Simulation summary

BiLi2SbSe4 (P2/m), constrained to the Li2BiSbS4 lattice | DFT (r2SCAN) (remark: without LO-TO splitting) | top zone-centre optical mode 289 cm-1
BaF3Fr (R3c) | hybrid DFT (HSE06) (remark: without LO-TO splitting) | top zone-centre optical mode 373 cm-1
Cd2Mg4SOTe4 (C2) | DFT-PBEsol (remark: without LO-TO splitting) | top zone-centre optical mode 499 cm-1
Cu3Se3TeV (R3m) | LDA+U (remark: without LO-TO splitting) | top zone-centre optical mode 356 cm-1
AsSc2 (P4/nmm) | DFT-PBEsol (remark: without LO-TO splitting) | top zone-centre optical mode 299 cm-1
As2Bi6La3Sb (C2/m), (010)-plane biaxial strain: +1% | DFT-PBEsol (remark: without LO-TO splitting) | top zone-centre optical mode 141 cm-1
Fe4HfSi3 (P4/mmm), (001)-plane biaxial strain: -3% | optB88-vdW (remark: without LO-TO splitting) | top zone-centre optical mode 418 cm-1
In2N6Sc3Y (P3m1), (10-10)-plane biaxial strain: +4.5% | hybrid DFT (HSE06) (remark: without LO-TO splitting) | top zone-centre optical mode 622 cm-1